Simulation summary

cubic SrTiO3 (space group Pm-3m, #221), Ce replacing Ti (CeTi) by r²SCAN (remark: this charge state isn't settled) => shortest Ce–O separation, defect charge +2 2.10 angstrom, displacement of Ce from the lattice site in charge state +2 0.21 angstrom